First-principles data

crystal & space group & system & experiment & method & computed minimum direct band gap [eV] \\
\hline
cubic K2Zn(CN)4 (potassium tetracyanozincate) & Fd-3m, #227 & - & - & revPBE & 6.20 \\
monoclinic Sn2P2Se6 (tin selenohypodiphosphate) & P21/c, #14 & - & band gap = 1.73 eV (single crystal) & HSEsol & 1.82 \\
orthorhombic Rb4GeP4Se12 & Pca21, #29 & on the r2SCAN+rVV10 structure & - & G₀W₀@r2SCAN & 2.79 \\
hexagonal K2ReH9 (potassium nonahydridorhenate) & P-62m, #189 & - & - & DFT (LDA) & 4.97 \\